{"formula": "GaPt2Sc2", "sg": "Immm", "xc": "PBEsol", "enthalpy of formation [eV per atom]": -1.07}
{"formula": "magnesium titanate(100)", "sg": "P-1", "case": "slab thickness = 5.0 Å", "xc": "r²SCAN+rVV10", "CBM depth below vacuum [eV]": 2.05}
{"formula": "Rb6HgS4", "sg": "P63mc", "case": "Au substituting for Hg, 1 in 4", "xc": "PBE0-1/3", "calculated occupied-unoccupied gap [eV]": 1.989, "total magnetization of the cell [μ_B]": 1, "max. atomic spin moment ms [μ_B]": 0.287}
{"formula": "In6NSb2PAs2", "sg": "Cm", "xc": "HSE06", "density of states within about 0.4 eV of the Fermi energy [states/eV per atom]": 0.082}
{"formula": "Zn4CaSi3", "sg": "P4/mmm", "case": "neutral antisite Zn on the Si sublattice (5-fold site), 32-atom host supercell, chemical potentials taken from the elemental phases", "xc": "r²SCAN+D3(BJ)-ATM", "E_f [eV]": -0.03}
{"formula": "Ti2GeN", "sg": "P63/mmc", "xc": "r2SCAN", "enthalpy of formation [eV per atom]": -1.30}
{"formula": "ordered GaP0.2As0.6Sb0.2", "sg": "R3m", "xc": "WC", "remark": "doubtful: it includes the strain energy of another functional's geometry", "enthalpy of formation [eV per atom]": -0.27}
{"formula": "IrFe5(101)", "sg": "P4/mmm", "case": "slab thickness = 10.7 Å", "xc": "r²SCAN+rVV10", "net magnetic moment μ [Bohr magnetons per atom]": 2.57}
{"formula": "MgZr4Rh5", "sg": "P4/mmm", "case": "(110) surface, 9.2 Å film", "xc": "SevenNet-0 (machine-learned potential)", "E_surf [J m-2]": 1.36}
{"formula": "ordered MgZr0.5Ti0.5O3", "sg": "P4mm", "case": "substitutional Ta on the Ti site, 1/4 substitution", "xc": "PBEsol", "energy of substitution [eV]": 1.51}
{"formula": "Co3Fe(10-10)", "sg": "P-3m1", "case": "slab thickness = 10.6 Å", "xc": "SevenNet-l3i5 (machine-learned potential)", "E_surf [J m-2]": 2.23}
{"formula": "InAu2Pd(100)", "sg": "I-4m2", "case": "slab thickness = 8.2 Å", "xc": "PBEsol", "vacuum work function [eV]": 4.70}
{"formula": "NbCsP2O8", "sg": "C2/m", "case": "substitutional Br on the O site (site 3 of 3), 1/24 substitution", "xc": "HSE06", "calculated largest spacing between adjacent energy levels near the Fermi level [eV]": 2.856, "calculated occupied-unoccupied gap [eV]": 1.683, "total magnetization of the cell [μ_B]": 1, "max. atomic spin moment ms [μ_B]": 0.535}
{"formula": "Au8Ni4Ba", "sg": "I4/mmm", "case": "neutral antisite Ni on the Au sublattice (14-fold site), supercell of 26 atoms", "xc": "r2SCAN", "density of states within about 0.4 eV of the Fermi energy [states/eV per atom]": 0.914}
{"formula": "Sr3STeSe", "sg": "P2/m", "xc": "r2SCAN", "mean separation ⟨d⟩ between strontium and its 6 closest neighbors [Å]": 3.178}
{"formula": "ordered In0.625Ga0.375P0.125As0.875", "sg": "Pmm2", "case": "substitutional Al on the Ga site (next to 3 As and 1 P), 1/6 substitution", "xc": "r2SCAN", "lattice parameter along the a axis [Å]": 4.182, "unit-cell edge length b [Å]": 8.357, "unit-cell edge length c [Å]": 11.86, "average distance from the impurity site to the 4 nearest atoms [Å]": 2.474, "ΔV_atom/V_atom [%]": -0.013}
{"formula": "ordered Cd0.5Hg0.5S0.5Te0.5", "sg": "I212121", "case": "substitutional Al on the Hg site, 1/8 substitution", "xc": "PET-OMat-S (machine-learned potential)", "energy of substitution [eV]": -1.19}
{"formula": "HgBeS2(010)", "sg": "Pmn21", "case": "slab thickness = 15.3 Å", "xc": "LDA", "CBM depth below vacuum [eV]": 4.58}
{"formula": "Al3Pt4Sr2Si", "sg": "C222", "xc": "PBEsol", "lattice parameter along the a axis [Å]": 6.167, "unit-cell edge length b [Å]": 6.179, "unit-cell edge length c [Å]": 9.982}
{"formula": "Hf3Ge2", "sg": "P4/mbm", "case": "Co substituting for Hf (6-fold site), 16.7% Co", "xc": "r2SCAN", "density of states within about 0.4 eV of the Fermi energy [states/eV per atom]": 0.532}
{"formula": "Pd8Rh", "sg": "I4/mmm", "xc": "r2SCAN", "lattice parameter along the a axis [Å]": 8.265, "unit-cell edge length c [Å]": 3.895, "ρ_calc [g/cm³]": 11.91, "average nearest-neighbor distance [Å]": 2.738, "smallest interatomic separation [Å]": 2.734}
{"formula": "Au9Sn", "sg": "C2/m", "case": "(100) surface, 4.7 Å film", "xc": "LDA", "vacuum work function [eV]": 5.31}
{"formula": "KAs2", "sg": "C2/m", "xc": "HSE06", "calculated largest spacing between adjacent energy levels near the Fermi level [eV]": 1.060, "calculated occupied-unoccupied gap [eV]": 1.060}
{"formula": "manganese aluminum(100)", "sg": "Pmma", "case": "slab thickness = 14.9 Å", "xc": "r2SCAN", "remark": "doubtful", "vacuum work function [eV]": 4.63}
{"formula": "InGa5TeSe5", "sg": "Cm", "xc": "r²SCAN+rVV10", "calculated energy gap [eV]": 1.12}
{"formula": "zeta-niobium pentoxide", "case": "substitutional Ni on the Nb site, 1/8 substitution", "xc": "PBEsol", "total magnetization of the cell [μ_B]": 1, "max. atomic spin moment ms [μ_B]": 0.632}
{"formula": "niobium ditelluride", "sg": "P63/mmc", "case": "2D slab, 3L", "xc": "rVV10", "vacuum work function [eV]": 4.78}
{"formula": "Ca2Ag2Zn", "sg": "C2/m", "xc": "r²SCAN+SOC", "density of states within about 0.4 eV of the Fermi energy [states/eV per atom]": 0.497}
{"formula": "CdBeO2(110)", "sg": "I-42d", "case": "slab thickness = 8.2 Å", "xc": "optB86b-vdW", "remark": "doubtful: it includes the strain energy of another functional's geometry", "E_surf [J m-2]": 1.19}
{"formula": "FrK2F3", "sg": "P-3m1", "case": "Cl substituting for F (next to 6 K), 8.33% Cl", "xc": "HSE06", "lattice parameter along the a axis [Å]": 4.067, "unit-cell edge length c [Å]": 9.993, "average distance from the impurity site to the 6 nearest atoms [Å]": 2.967, "ΔV_atom/V_atom [%]": 5.247}
{"formula": "Zn7S4Se3", "sg": "R3m", "case": "substitutional P on the S site (site 1 of 4), 25% P-doped", "xc": "mBEEF", "calculated largest spacing between adjacent energy levels near the Fermi level [eV]": 1.447, "calculated occupied-unoccupied gap [eV]": 0.000}
{"formula": "Sn3ZrSe6Te2", "sg": "P1", "xc": "rev-vdW-DF2", "remark": "doubtful: the cells may differ in a second way, such as a distortion that only some of them made, so their differences needn't come from the stated change", "density of states within about 0.4 eV of the Fermi energy [states/eV per atom]": 0.461}